Computed values

Calculations on WAs2 (space group C2/m) (-1.6% biaxial strain in the (010) plane) with PET-OMat-S (machine-learned potential) yield a strain energy of 7.783 meV/atom and an avg. in-plane stress (+ = tension) of -4.568 GPa. Calculations on Pb3 Se2 Te1 (space group P3̄m1) with r²SCAN yield a volume per atom of 31 Å^3/atom. Calculations on zinc blende GaSb (+2.4% isotropic strain within the (110) plane) with MACE-MPA-0+D3(BJ) (machine-learned potential) yield a lowest optical-branch frequency at the BZ center (negative for an imaginary mode) of 197.8 cm-1. Calculations on wurtzite GaN (space group P63mc) with HSE06 yield a theoretical energy gap of 3.0 eV. In the lab, it shows a band gap of 3.44 eV (2H, direct). Calculations on calcium indium oxide (Ca₂In₂O₅) (space group Ima2) with optB88-vdW (remark: doubtful: it includes the strain energy of another functional's geometry) yield a formation energy from the elements of -2.4 eV/atom. With GGA-PBE, we obtain for the Pt-Cu-In compound Pt₂CuIn (space group P4/mmm) a unit-cell parameter a of 4.069 Å, a unit-cell parameter c of 3.833 Å, a theoretical density of 14.88 g cm⁻³, a ⟨dNN⟩ of 2.795 Å, a shortest Pt–neighbor distance in the first coordination shell of 2.795 Å and a maximum distance from Pt to its first-shell neighbors of 2.878 Å. With PBE+D3(BJ), we obtain for a two-dimensional (2D) nanosheet of copper aluminum iodide (CuAlI₄) a lowest optical-branch frequency at the BZ center (negative for an imaginary mode) of -124.5 cm-1. With PET-OMAD-S (machine-learned potential), we obtain for Ag3Hg3Sn2 (space group Pmm2) a Hill-averaged shear modulus GH of 7.70 GPa and an E_Hill of 22.24 GPa. Calculations on hafnium vanadium nitride (HfV₂N₃) (space group I4/mmm) with GGA-PBEsol yield a volume per atom of 10 Å^3/atom. With r²SCAN, we obtain for strontium zirconium niobium oxide (Sr₂ZrNbO₆) (space group P4/mmm) (remark: doubtful: it includes the strain energy of another functional's geometry) a formation energy from the elements of -3.3 eV/atom. With GGA-PBEsol, we obtain for the W-Mo compound WMo (space group Pmmm) (-4.5% (100) biaxial strain, out-of-plane dimension fixed) a ⟨dNN⟩ of 2.639 Å, a shortest W–neighbor distance in the first coordination shell of 2.638 Å and a maximum distance from W to its first-shell neighbors of 2.646 Å. Calculations on the Sc-Hf-Ir compound ScHfIr₄ (space group F4̄3m) (in the ScHfCo₄ lattice) with rev-vdW-DF2 yield a density of states within about 0.2 eV of the Fermi energy of 0.513 states/eV per atom. With PET-OMat-S (machine-learned potential), we obtain for As1 Ga4 P1 Sb2 (space group P1) (uniaxially strained by +2.25% along [100], zero transverse strain) a strain energy of 4.117 meV/atom and a σ (uniaxial, tension positive) of 2.216 GPa. Calculations on a two-dimensional (2D) nanosheet of indium sulfide (InS) with GGA-PBE yield a ⟨dNN⟩ of 2.549 Å, a thickness between the outermost atoms of 5.181 Å, a unit-cell parameter a of 3.916 Å and an average S-site bond length (3 nearest neighbors) of 2.549 Å. With MACE-MPA-0 (machine-learned potential), we obtain for galena (PbS) (initial space group R3m) a Hill-averaged shear modulus GH of 25.23 GPa, an E_Hill of 64.80 GPa, an elastic stiffness constant C11 of 112.9 GPa, an elastic stiffness constant C12 of 18.52 GPa, an elastic stiffness constant C44 of 16.14 GPa and an E − E_rocksalt of 0.00 meV/atom. Experimentally, it has a shear modulus of 31.9 GPa (galena, 298 K, Voigt-Reuss-Hill average), a Young's modulus of 70.2 GPa (300 K, from measured sound speeds, ultrasonic pulse-echo), a C11 of 127 GPa (rock salt, 300 K), a C12 of 29.8 GPa (galena, single crystal, 298 K) and a C44 of 24.8 GPa (galena, single crystal, 298 K). Calculations on calcium yttrium tantalum fluoride (Ca₂YTaF₁₂) (space group C222) with BLYP (remark: doubtful: it includes the strain energy of another functional's geometry) yield a formation energy from the elements of -3.8 eV/atom. Calculations on potassium palladium carbide (K₂PdC₂) (space group P3̄m1) (-2.25% isotropic strain within the (101̄0) plane) with r²SCAN (remark: doubtful) yield a direction-averaged hole mass mh (harmonic mean) of 0.671 m_0. Calculations on the Pb-Sn compound PbSn (space group P2/c) with GGA-PBEsol yield a unit-cell parameter a of 3.223 Å, a unit cell dimension b of 8.527 Å, a unit-cell parameter c of 4.463 Å, a theoretical density of 9.379 g cm⁻³, a ⟨dNN⟩ of 3.044 Å and a conventional unit cell angle β of 109.8 °. Calculations on Al8P7As (space group Cm) (+2% biaxial strain in the (010) plane) with GGA-PBE (remark: doubtful) yield a direction-averaged hole mass mh (harmonic mean) of 0.369 m_0. Calculations on scandium indium nitride (ScInN₂) (space group R3̄m) (under an applied pressure of 6 GPa) with PET-MAD-S 1.6+D3(BJ) (machine-learned potential) yield a lowest optical-branch frequency at the BZ center (negative for an imaginary mode) of 171.9 cm-1. With GGA-PBEsol, we obtain for yttrium gallium aluminum nitride (YGa₂AlN₄) (space group Pm) (+0.8% isotropic strain within the (001) plane) a maximum distance from Y to its first-shell neighbors of 2.288 Å and a (001) out-of-plane strain of -0.689 %. Calculations on lanthanum titanium oxide (La₄Ti₃O₁₂) (space group R3̄) (-2.25% isotropic strain within the (0001) plane) with CHGNet 0.3.0+D3(BJ) (machine-learned potential) yield a strain energy of 10.95 meV/atom and an avg. in-plane stress (+ = tension) of -6.507 GPa. With GGA-PBEsol, we obtain for Cd2Cu3S3Se2 (space group R3m) a theoretical density of 5.288 g cm⁻³, a ⟨dNN⟩ of 2.341 Å, a unit-cell parameter a of 3.881 Å, a unit-cell parameter c of 48.36 Å and an average Cu-site bond length (4 nearest neighbors) of 2.326 Å. With GGA-PBEsol, we obtain for InBi (space group Immm) a theoretical density of 9.277 g cm⁻³, a ⟨dNN⟩ of 3.103 Å, a unit-cell parameter a of 3.267 Å, a unit cell dimension b of 5.716 Å, a unit-cell parameter c of 6.206 Å and an average Bi-site bond length (8 nearest neighbors) of 3.239 Å. Calculations on Ge2 Pb1 Si1 (space group P3m1) (uniaxial [0001] strain of -1.5%) with SevenNet-0 (machine-learned potential) yield a volume per atom of 28 Å^3/atom. Calculations on Ag1 Br1 Cl1 Na1 (space group R3m) (+2% isotropic strain within the (0001) plane) with PBE+D3 yield a volume per atom of 24 Å^3/atom. Calculations on rubidium gallium vanadium fluoride (Rb₄GaVF₁₂) (space group P3̄m1) with GGA-PBEsol yield a unit-cell parameter a of 5.913 Å, a theoretical density of 3.717 g cm⁻³, a ⟨dNN⟩ of 2.048 Å, a shortest Rb–neighbor distance in the first coordination shell of 2.682 Å and a maximum distance from Rb to its first-shell neighbors of 2.960 Å. Calculations on Ca2 Fe1 O6 Sb1 (space group P2₁/m) (+4.5% isotropic strain within the (100) plane) with optB88-vdW (remark: not the ground state) yield a magnetic moment per atom of 0.5 μB/atom. With GFN1-xTB (tight binding), we obtain for SnGe5Si2 (space group P3m1) (-1.5% uniaxial strain along [0001]) a density of states within about 0.2 eV of the Fermi energy of 0.105 states/eV per atom, a strain energy of 1.961 meV/atom and a σ (uniaxial, tension positive) of -1.676 GPa. With r²SCAN+D3(BJ), we obtain for Mo1 S1 Se1 (space group P3̄m1) (uniaxial [112̄0] strain of -1%) a strain energy of 1.285 meV/atom and a σ (uniaxial, tension positive) of -2.040 GPa. Calculations on a two-dimensional (2D) nanosheet of Al4 Cl3 N3 (in the Ga₄N₃Cl₃ lattice) with LDA yield a ⟨dNN⟩ of 1.921 Å, a thickness between the outermost atoms of 5.375 Å and an average Al-site bond length (first coordination sphere) of 1.894 Å. With GGA-PBE, we obtain for the W-Al compound WAl (space group P6̄m2) a theoretical density of 11.18 g cm⁻³, a ⟨dNN⟩ of 2.768 Å, a unit-cell parameter a of 2.851 Å, a unit-cell parameter c of 4.450 Å and an average W-site bond length (12 nearest neighbors) of 2.809 Å.